DFT results

When Cu₂TiP in Cmcm, #63 is calculated with r²SCAN, the line resistivity at 8 nm linewidth and 300 K (square cross-section, r2SCAN) is 42.2 micro-ohm cm.
We ran r²SCAN on CsCl-type CdYb and found that its line resistivity at 8 nm linewidth and 300 K (square cross-section, r2SCAN) is 21.9 micro-ohm cm.
When Co₂NaP₂ in I4/mmm, #139 is calculated with r²SCAN, the line resistivity at 8 nm linewidth and 300 K (square cross-section, r2SCAN) is 28.9 micro-ohm cm.
When Ag₂YbSi₂ in I4/mmm, #139 is calculated with r²SCAN, the line resistivity at 8 nm linewidth and 300 K (square cross-section, r2SCAN) is 22.2 micro-ohm cm.